formula  case  method  remark  segregation energy from the same sort of site in bulk NiSi (negative if bound) (most stable site) [eV]
nitrogen occupying interstitial sites at the (011) twin boundary of MnP-structured NiSi  1.51 solutes per nm² of boundary  r²SCAN  not checked against measurements  -0.48